Simulation summary

compound  space group  case  functional  remark  result  experiment
Na6CdSn2  C2/m  -  DFT-PBEsol  -  density of electronic states g(E) within roughly 0.2 eV on either side of the Fermi level 0.150 states/eV per atom  -
KHg2PSe4  I222  -  hybrid DFT (HSE06)  -  enthalpy of formation -0.42 eV atom⁻¹  -
Pd$_{8}$Al  #139  -  EAM (force field)  without LO-TO splitting  ω$_{max}$(Γ) 273 cm^-1  -
C$_{16}$H$_{24}$Br$_{4}$CuN$_{2}$  #5  -  rVV10  -  K$_{0}$ 12 GPa  -
CaNiSi$_{2}$  #194  -  rev-vdW-DF2  -  density of electronic states g(E) within roughly 0.2 eV on either side of the Fermi level 0.312 states/eV per atom  -
C2H5N3O3  Cc  at 4 GPa  HSE06+D3(BJ)  doubtful  reciprocal of the direction-averaged inverse hole effective mass 3.721 m_0  -
Cu2Sb-type manganese aluminum germanide  #129  +0.5% uniaxial strain parallel to [100]  DFT (LDA)  -  magnetization M 0.66 μ_B/atom  unstrained MnAlGe (Cu2Sb type, P4/nmm): saturation moment per atom = 0.567 μB (spontaneous moment)
C$_{12}$H$_{4}$Br$_{4}$O$_{2}$  #14  -  rVV10  without LO-TO splitting  ω$_{max}$(Γ) 3139 cm^-1  -
Al$_{5}$Ga$_{2}$P$_{6}$As  #160  at 4 GPa  hybrid DFT (HSE06)  -  calculated lowest direct band-gap energy E$_{dir}$ 2.949 eV  -
Sb4S3  R-3m  -  BEEF-vdW  -  enthalpy of formation -0.18 eV atom⁻¹  -
Pd$_{5}$NiSi$_{6}$  #12  -  DFT-PBEsol  -  atomic volume 13.4 Å^3/atom  -
Cr$_{6}$FeCoB$_{4}$  #38  +1.6% isotropic strain within the (001) plane  DFT (r2SCAN)  -  atomic volume 9.1 Å^3/atom  -
Mo$_{2}$RhPt  #65  -  TM  -  density of electronic states g(E) within roughly 0.2 eV on either side of the Fermi level 0.719 states/eV per atom; Fermi-surface average of v$_{F}$ 4.666 10⁵ m/s  -
In$_{3}$GaAl$_{2}$As$_{6}$  #8  +2.4% biaxial strain in (001), no Poisson relaxation  DFT-PBEsol  -  threshold energy for strong absorption (10 per micrometer) 1.567 eV; optical reflectivity at a wavelength of 589 nm 42.94 %; refractive index at 589 nm 3.945; extinction coefficient at 589 nm 1.790; refractive index at 193 nm 0.963; extinction coefficient at 193 nm 2.305  -
Pb2Sn3O8  C2/m  on the lattice of Ca2Sn3O8  SevenNet-l3i5 (machine-learned potential)  -  K$_{0}$ 140 GPa  -
PdTe$_{2}$Br$_{6}$  #2  at 8 GPa  rVV10  -  lattice parameter along the a axis 4.156 angstrom; b-axis length 6.734 angstrom; c 9.070 angstrom; volumetric mass density 6.093 g/cm3; average nearest-neighbour interatomic distance 2.537 angstrom; shortest Te nearest-neighbour distance 2.539 angstrom  -
C$_{3}$H$_{3}$BrN$_{2}$S$_{3}$  #11  -  rVV10  -  enthalpy of formation 0.09 eV atom⁻¹  -
Zr$_{3}$Co$_{4}$Si$_{4}$  #71  -0.8% isotropic strain within the (001) plane  DFT-PBEsol  -  density of electronic states g(E) within roughly 0.4 eV on either side of the Fermi level 0.686 states/eV per atom; energy relative to the unstrained structure 2.167 meV per atom; half-trace of the in-plane stress tensor (compression negative) -3.202 GPa  -
CaIrGaSn  Cmc21  -  hybrid DFT (HSE06)  -  density of electronic states g(E) within roughly 0.2 eV on either side of the Fermi level 0.369 states/eV per atom  -
magnesium germanium phosphide (MgGeP$_{2}$)  #122  +1% isotropic strain within the (001) plane  DFT (r2SCAN)  -  electron effective mass 0.36 m_0  -
Al$_{2}$NbW$_{5}$  #65  -  r²SCAN+SOC  -  atomic volume 15.8 Å^3/atom  -
Sc2CrCu9  P4/mmm  -  PBEsol+SOC  -  magnetization M 0.36 μ_B/atom  -
rhombohedral LaCuO$_{3}$  -  +1% biaxial strain in (0001), no Poisson relaxation  DFT (r2SCAN)  -  density of electronic states g(E) within roughly 0.2 eV on either side of the Fermi level 0.265 states/eV per atom; energy relative to the unstrained structure 2.408 meV per atom; half-trace of the in-plane stress tensor (compression negative) 3.723 GPa  -
Zr2NbB6  R-3m  on the lattice of NbW2B6  DFT (LDA)  -  density of electronic states g(E) within roughly 0.2 eV on either side of the Fermi level 0.198 states/eV per atom  -